{"compound": "Cd2Hg2Se5Zn", "space_group": "Cm", "system": "+1.5% biaxial strain in (001), no Poisson relaxation", "method": "GGA-PBEsol", "strain energy Es [meV per atom]": 4.333, "average in-plane normal stress (+ tensile, − compressive) [GPa]": 1.652}
{"compound": "AlGa3P2Sb2", "space_group": "Cmm2", "system": "cell parameters taken from Ga3AlP2As2", "method": "AK13", "calculated direct band gap [eV]": 1.350}
{"compound": "GdO2Sc", "space_group": "R-3m", "method": "LDA+U", "highest spin moment of any atom [μ_B]": 6.863}
{"compound": "H2LiNaSe2", "space_group": "P1", "method": "GGA-PBEsol", "calculated band gap [eV]": 2.58}
{"compound": "Ba2O6SnTa", "space_group": "P4/mmm", "system": "-0.75% uniaxial deformation along [110]", "method": "TM", "DOS near EF (about ±0.2 eV) [states/eV per atom]": 0.119, "strain energy Es [meV per atom]": 0.616, "uniaxial stress (tension positive) [GPa]": -1.585}
{"compound": "HgI6PdTl2", "space_group": "C2/m", "method": "GGA-PBEsol", "incompressibility [GPa]": 14}
{"compound": "BeMg4S3Te2", "space_group": "R3m", "method": "GGA-PBEsol", "CBM effective mass [mₑ]": 0.23}
{"compound": "BrCl5Cs2Pb2", "space_group": "Amm2", "method": "B3LYP", "calculated band gap [eV]": 3.43}
{"compound": "NiAs-type titanium arsenide", "system": "shear strain of +1.5% between the [11-20] and [1-100] directions", "method": "GGA-PBEsol", "dimensionless electron–phonon coupling λel-ph": 0.345, "average distance an electron travels between collisions at 300 K [nm]": 3.599}
{"compound": "Ge4PdPt3Zr4", "space_group": "P-43m", "method": "GGA-PBEsol", "V/N [Å³ per atom]": 19.1}
{"compound": "KLaS2", "space_group": "P63/mmc", "method": "r2SCAN+D3(BJ)-ATM", "harmonic average of the effective mass of holes over crystal directions [mₑ]": 1.533}
{"compound": "Cd2S3SeZn2", "space_group": "P1", "method": "r2SCAN+rVV10", "V/N [Å³ per atom]": 22.0}